Simulation summary

* Ca₅Zn₂Al (space group Fmmm), mercury on the zinc site (HgZn), site fraction 1/8: r2SCAN+SOC DOS within ~0.4 eV of E_F 0.746 states/eV per atom
* MgLaRhGe₂ (space group I4̄m2), strontium on the lanthanum site (SrLa), site fraction 1/5: HISS DOS within ~0.4 eV of E_F 0.353 states/eV per atom
* LaIr₃Ni₂ (space group P6/mmm), neutral lanthanum vacancy (VLa), supercell size: 36 atoms: PBEsol DOS within ~0.4 eV of E_F 1.046 states/eV per atom
* W4Rh5Zn (space group P4/mmm): SCAN DOS within ~0.4 eV of E_F 0.460 states/eV per atom
* HfCrSi (space group Pnma): optB86b-vdW DOS within ~0.4 eV of E_F 0.707 states/eV per atom
* Y₆Pt₁₃Ga₄ (space group Im3̄m), gold on the platinum site (AuPt) (next to 6 Y), site fraction 1/26: r2SCAN+rVV10 DOS within ~0.4 eV of E_F 0.369 states/eV per atom
* Zr₃In (space group I4/mmm), neutral zirconium vacancy (VZr) (site 1 of 2), supercell size: 36 atoms: r2SCAN+D3(BJ)-ATM DOS within ~0.4 eV of E_F 0.930 states/eV per atom
* NpOS (space group P4/nmm): BEEF-vdW (remark: doubtful) DOS within ~0.4 eV of E_F 1.443 states/eV per atom, near-E_F spin polarization 99.37 %
* MgLa₂Zn₃In₄ (space group C222): HSE06 DOS within ~0.4 eV of E_F 0.287 states/eV per atom
* TaIr4Al5 (space group P4/mmm), In substituting for Al (site 2 of 3), 1 in 20: r2SCAN DOS within ~0.4 eV of E_F 0.246 states/eV per atom
* Zr2Pd3Te10 (space group P-1), neutral Pd-on-Te antisite (site 1 of 5), 30-atom cell: LDA DOS within ~0.4 eV of E_F 0.471 states/eV per atom
* NbNi₂Te₂Se (space group P1̄): rVV10 DOS within ~0.4 eV of E_F 0.646 states/eV per atom
* AlB2 (space group P6/mmm), Ti substituting for Al, 1 in 24: optPBE-vdW DOS within ~0.4 eV of E_F 0.130 states/eV per atom
* CuAl2O4 (space group I41/amd), Si substituting for Al, 1 in 8: SOGGA11 DOS within ~0.4 eV of E_F 0.475 states/eV per atom, near-E_F spin polarization -72.00 %, total spin moment m_s of the cell 2.999 μB, maximum local spin moment 0.571 μB
* La2AgBi (space group P4/mmm), Cd substituting for Ag, 1 in 8: OFR2 DOS within ~0.4 eV of E_F 0.893 states/eV per atom
* Hf₂Nb₂C₃ (space group P1̄), neutral interstitial hafnium (Hfᵢ), supercell size: 35 atoms: r2SCAN+SOC DOS within ~0.4 eV of E_F 0.322 states/eV per atom
* Mg₉GaSn₂ (space group P4/mmm), zinc on the tin site (ZnSn), site fraction 1/8: PBEsol DOS within ~0.4 eV of E_F 0.383 states/eV per atom
* MgYCu₂ (space group Fm3̄m), palladium on the copper site (PdCu), doped with 12.5% palladium: rev-vdW-DF2 DOS within ~0.4 eV of E_F 0.639 states/eV per atom
* Cu₃AlS₄ (space group I4̄2m), phosphorus on the sulfur site (PS), site fraction 1/16: HSE06 DOS within ~0.4 eV of E_F 0.465 states/eV per atom
* Zr₂RuZn (space group P4/mmm), iridium on the ruthenium site (IrRu), site fraction 1/8: r2SCAN DOS within ~0.4 eV of E_F 0.533 states/eV per atom
* HfTaSe3Te (space group P3m1), neutral Se vacancy (site 3 of 3), 24-atom cell: rVV10 DOS within ~0.4 eV of E_F 0.435 states/eV per atom
* Zr₃AlSe (space group Cmcm): HSE12s DOS within ~0.4 eV of E_F 0.451 states/eV per atom
* Ti₂In₅ (space group P4/mbm), vanadium on the titanium site, site fraction 1/8: HSE06 DOS within ~0.4 eV of E_F 0.452 states/eV per atom
* 1T-ZrTe2 (space group P-3m1): r2SCAN+D3(BJ) DOS within ~0.4 eV of E_F 0.261 states/eV per atom